Calculated properties

At the r2SCAN+U level, Mn2CrSbO6 [P21/c] shows a total magnetic moment per atom of 0.00 μ_B/atom.

At the r²SCAN level, the (110) surface of Pd8Te [I4/mmm] shows a surface energy σ of 1.34 J/m².

According to r²SCAN, BeCdS$_2$ [I$\bar{4}$2d] has a r2SCAN electronic dielectric constant of 5.38.

At the r²SCAN level, a neutral Fe vacancy defect in PtFe$_2$ [I4$_1$/amd] (Fe-rich conditions) shows a defect formation energy of 1.30 eV.

According to r2SCAN+rVV10, SbN [P3m1] has a volumetric mass density of 6.13 g/cm³ and an atomisation energy per atom of 3.20 eV/atom.

At the r2SCAN+rVV10 level, ferruccite (NaBF4) [Cmcm] shows a B$_0$ of 33 GPa.

According to r²SCAN, Au$_2$Cu [I4/mmm] has an average volume per atom of 15.6 Å3/atom.

According to r²SCAN, Ti$_{19}$O$_{30}$ [P1] has a modulus of rigidity of 91 GPa and an E-modulus of 238 GPa.